First-principles data

alpha-quartz silica, interstitial F atom adjacent to B on the Si site, charge -1, spin 1/2, about C1 symmetry, nucleus: Si with 1 F at 1.64 Å and 4 O at 1.64 to 1.85 Å, 1.66 Å from the atom with the most spin | r2SCAN on HSE06 geometries | net spin on the atom (in its Voronoi cell) -0.012 electrons
diamond cubic silicon, interstitial F atom adjacent to a substitutional C atom, charge 0, spin 1/2, about Cs symmetry, nucleus: Si with 4 Si at 2.35 to 2.39 Å, 5.14 Å from the atom with the most spin | PBEsol on HSE06 geometries (remark: this charge is never the stable one; probably depends on the cell's size) | net spin on the atom (in its Voronoi cell) 0.018 electrons
zinc blende gallium arsenide, As-site vacancy, charge +2, spin 1/2, about C3v symmetry, nucleus: Ga with 4 As at 2.45 to 2.49 Å, 3.84 Å from the atom with the most spin, mean of 6 alike | DD-PBE0 on HSE06 geometries (remark: this charge is never the stable one) | net spin on the atom (in its Voronoi cell) 0.007 electrons
baddeleyite (zirconia), Zr self-interstitial, charge +3, spin 1/2, about C1 symmetry, nucleus: Zr with 7 O at 2.01 to 2.26 Å, 2.96 Å from the atom with the most spin | DD-PBE0 on HSE06 geometries | net spin on the atom (in its Voronoi cell) 0.027 electrons
4H-silicon carbide, C-site vacancy adjacent to Ge on the Si site, 4H polytype, charge +1, spin 1/2, on the hexagonal site of Si and the quasi-cubic site of C, about Cs symmetry, nucleus: Si with 3 C at 1.85 to 1.90 Å, with the most spin, mean of 2 alike | r2SCAN on HSE06 geometries | net spin on the atom (in its Voronoi cell) 0.164 electrons
β-silicon nitride (space group #176), interstitial H atom adjacent to Si on the N site, charge +1, spin 1/2, on the N site with 3 Si at a mean 1.74 Å, about Cs symmetry, nucleus: Si with 1 H at 1.47 Å and 3 Si at 2.19 to 2.36 Å, part of the defect and with the most spin | PBEsol on HSE06 geometries (remark: this charge is never the stable one) | net spin on the atom (in its Voronoi cell) 0.347 electrons
hafnon (hafnium silicate), B on the Si site, charge 0, spin 1/2, about Cs symmetry, nucleus: Si with 4 O at 1.62 to 1.63 Å, 3.2 Å from the atom with the most spin | DFT-HSE06 | net spin on the atom (in its Voronoi cell) 0.000 electrons
zinc blende GeSi (space group #216), interstitial F atom, an ordered alloy, charge 0, spin 1/2, about Cs symmetry, nucleus: F with 1 Si at 1.64 Å, part of the defect, 2.2 Å from the atom with the most spin | r2SCAN on HSE06 geometries (remark: this charge is never the stable one) | net spin on the atom (in its Voronoi cell) 0.037 electrons
m-hafnium oxide, interstitial W atom, charge +3, spin 1/2, about C1 symmetry, nucleus: W with 7 O at 2.03 to 2.28 Å and 1 Hf at 2.52 Å, part of the defect and with the most spin | r2SCAN on HSE06 geometries | net spin on the atom (in its Voronoi cell) 0.600 electrons